First-principles data

Crystal & Space group & System & Theory & Remark & Result \\
\hline
KBiS$_2$ & R$\bar{3}$m & S-on-Bi antisite, growth conditions giving the lowest defect formation energy & r²SCAN+rVV10 with HSE06 band edges & further charges may be stable & energy of formation for net charge +1 with the electron chemical potential at the VBM 0.59 eV; energy of formation for net charge 0 with the electron chemical potential at the VBM 1.75 eV; energy of formation for net charge -1 with the electron chemical potential at the VBM 2.81 eV \\
TlGeF$_3$ & P2$_1$/m & - & r²SCAN+rVV10 & - & E$_{vac}$ − E$_{CBM}$ (monolayer) 1.79 eV; monolayer thickness excluding van der Waals radii 4.91 Å; interlayer spacing in the crystal 6.76 Å; closest interlayer contact distance 3.32 Å \\
monoclinic HfO$_2$ & - & N substituting for O & PBE0 & - & metastable (+3/+4) charge transition level above the VBM 1.70 eV; metastable (+2/+3) charge transition level above the VBM 1.58 eV; metastable (+1/+2) charge transition level above the VBM 2.20 eV; metastable (0/+1) charge transition level above the VBM 2.12 eV; metastable (-1/0) charge transition level above the VBM 1.98 eV \\
monoclinic ZrO$_2$ & - & complex formed by Y substituting for Zr and C substituting for O & r2SCAN & - & ΔE relative to the closest pair (lowest found, q = -3, d = 4.63 Å) -0.45 eV; ΔE relative to the closest pair (lowest found, q = -3, d = 4.94 Å) -0.51 eV \\
(11$\bar{1}$)-oriented Cu$_2$B$_2$SeS$_3$ surface & C2 & top layer S, then Cu, from the bulk band edges & r2SCAN & - & CBM depth below vacuum 3.39 eV \\
Ba2TeSe2 & I4/mmm & N on Se's site, in the growth that favours it most & r²SCAN+rVV10 with HSE06 band edges & - & energy of formation for net charge +1 with the electron chemical potential at the VBM 3.90 eV; energy of formation for net charge 0 with the electron chemical potential at the VBM 4.11 eV; energy of formation for net charge -1 with the electron chemical potential at the VBM 4.80 eV \\
(10$\bar{1}$1)-oriented Co$_2$Al$_5$ surface & P6$_3$/mmc & top layer Al, then 2 Co & r2SCAN & - & electron work function 4.47 eV \\
(0001)-oriented KTe$_3$O$_6$F surface & R$\bar{3}$ & top layer K, then 3 O & r2SCAN & - & specific surface energy 0.17 J/m² \\
(011)-oriented CaAg$_2$F$_6$ surface & P$\bar{1}$ & top layer F, then 2 F & r²SCAN+rVV10 & - & local magnetic moment of the topmost Ag atoms 0.56 μB \\
SrSnO$_3$ & Imma & H in an interstitial position, growth conditions giving the lowest defect formation energy & r²SCAN with HSE06 band edges & The perfect crystal gains by a distortion that a defect or a carrier set off in another calculation, so it is probably unstable at 0 K, and these numbers are for the undistorted form & energy of defect formation with the Fermi level at the gap centre 0.11 eV \\
(131)-oriented LiLa$_4$CuO$_8$ surface & Cmmm & top layer half a plane of O, then 2 La & r2SCAN & - & specific surface energy 1.01 J/m² \\
(20$\bar{1}$)-oriented CuAl surface & C2/m & top layer Al, then Cu & r2SCAN & - & specific surface energy 1.52 J/m² \\
CuAu-ordered Ga$_{0.5}$Al$_{0.5}$N & - & Ga-on-Al antisite, growth conditions giving the lowest defect formation energy & r²SCAN with HSE06 band edges & - & energy of defect formation with the Fermi level at the gap centre 0.05 eV \\
Ca4Ta2O9 & P21/c & (10-3) surface, ending in Ca2Ta2O5 over O & r2SCAN & - & vertical relaxation of surface tantalum (negative towards the centre of the slab) -0.23 Å \\
beta-PbO & Pbcm & O vacancy, in the growth that favours it most & r²SCAN+rVV10 with HSE06 band edges & further charges may be stable & energy of formation for net charge -4 with the electron chemical potential at the VBM 13.18 eV \\
V3GeN & Cmcm & dilute As solute & r2SCAN & it replaces Ge & heat of solution ΔH$_{sol}$ at the solubility limit 0.22 eV; volume change of the host lattice 0.1 Å³ per solute atom \\
YCu2O4 & I41/a & (110) surface, ending in O over 2 Cu, from the bulk band edges & HSE06 & - & E$_{vac}$ − E$_{VBM}$ 6.83 eV \\
Ti3O3N2 & Cmcm & (010) surface, ending in 2 O over 2 Ti & r2SCAN & - & calculated energy gap at the surface 1.86 eV \\
Pb$_5$Zr$_2$Ti$_3$O$_{15}$ & Pmm2 & O monovacancy, 2h site at (0.5, 0.1, 0.89), under the most favorable growth conditions for the defect & r²SCAN with HSE06 band edges & further charges may be stable & energy of formation for net charge +2 with the electron chemical potential at the VBM -2.94 eV; energy of formation for net charge +1 with the electron chemical potential at the VBM 0.09 eV; energy of formation for net charge 0 with the electron chemical potential at the VBM 2.57 eV \\
LiBeN & P2$_1$/c & self-localized electron & r2SCAN & no self-trapped carrier was found & self-trapping energy 0.00 eV \\
CuMg3O4 & Pm-3m & (100) surface, ending in Mg2O2 over CuMgO2 and, on the other side, ending in CuMgO2 over Mg2O2 & r2SCAN & - & averaged surface energy E$_{surf}$ 0.98 J/m²; directionally averaged mean tensile surface stress f 4.2 N/m \\
Zn4TeSe3 & P-43m & Zn migration by the vacancy mechanism, charge: 2, path: the easiest & r²SCAN+rVV10 on a learned potential's paths & - & migration energy barrier 1.05 eV \\
(10$\bar{1}$)-oriented HfSe$_3$ surface & P2$_1$/m & top layer half a plane of Se, then Hf, half a plane of Se and Se, from the bulk band edges & r²SCAN+rVV10 & - & E$_{vac}$ − E$_{VBM}$ 5.26 eV \\
Rh2MnAl & Fm-3m & Al and Mn on each other's sites, charge: 0 & r2SCAN & - & energy required to interchange two atoms on nearby lattice sites 0.27 eV \\
(100)-oriented melilite-type Sr$_2$ZnGe$_2$OS$_6$ surface & - & top layer S, then Sr & r2SCAN & - & vertical relaxation of surface sulfur (negative towards the centre of the slab) -0.11 Å \\
(001)-oriented CaPtSi$_3$ surface & I4mm & top layer Ca, then Si and, on the other side, top layer Pt, then 2 Si & r2SCAN & - & averaged surface energy E$_{surf}$ 1.42 J/m²; directionally averaged mean tensile surface stress f -0.2 N/m \\
(101)-oriented ZrVO$_4$ surface & I4$_1$/a & top layer ZrO, then O & r²SCAN+U & - & local magnetic moment of the topmost V atoms 0.77 μB \\
CaZrGeO$_5$ & P$\bar{1}$ & F substituting for O, 2i site at (0.28, 0.37, 0.6), under the growth conditions most favorable for the defect & r²SCAN with HSE06 band edges & - & energy of formation for net charge +1 with the electron chemical potential at the VBM -2.06 eV; energy of formation for net charge 0 with the electron chemical potential at the VBM 2.32 eV; energy of formation for net charge -1 with the electron chemical potential at the VBM 5.71 eV \\
(001)-oriented V$_{12}$CrSi$_3$ surface & Pmmm & top layer V, then V$_2$Si and, on the other side, top layer V$_2$Si, then V and V$_2$Si & r2SCAN & - & averaged surface energy E$_{surf}$ 2.59 J/m²; directionally averaged mean tensile surface stress f 1.6 N/m \\
ScAsS$_3$ & Pnma & H in an interstitial position, growth conditions giving the lowest defect formation energy & r²SCAN+rVV10 with HSE06 band edges & - & energy of defect formation with the Fermi level at the gap centre 0.54 eV \\
Si & - & complex formed by Na in an interstitial position and an Al substitutional & HSE06 & - & E$_{bind}$ (positive if bound) for (Al$_{Si}$–Na$_{i}$)$^{0}$ formed from Al$_{Si}^{-1}$ + Na$_{i}^{+1}$ 0.62 eV \\
Sr4Cr3O10 & I4/mmm & - & r²SCAN+U & - & net magnetic moment μ 0.00 Bohr magnetons per atom \\